- CuBiPCl (Pmn21): PBEsol frequency of the lowest Γ-point optical mode (negative values denote imaginary frequencies) 37.57 cm-1
- tetragonal CsSn4As3 (P4/mmm): PET-MAD-S 1.6 (machine-learned potential) (remark: doubtful: it relaxed to a cell whose proportions differ from the given one's by over 8%) frequency of the lowest Γ-point optical mode (negative values denote imaginary frequencies) -64.10 cm-1